DFT results

According to transition-state theory on HSE06-D3(BJ)//r²SCAN+rVV10, MoO2Cl2 adsorbed on a full inhibitor layer of 1,2,4-triazole (bound by triazole + OH* → C2H2N3* + H2O; 3.4 per nm²), less one molecule per cell, on amorphous SiO₂ with 4.1×10¹⁴ OH/cm² (1.45 nm² slab cell, gas phase at 10 Pa) (remark: not checked against measurements; one patch of a glass that a learned potential made; the slab has a lower form; with estimated vibrations) has a base-10 logarithm of the equilibrium fractional coverage of the intact adsorbate at 400 °C, without reactions of -5.2.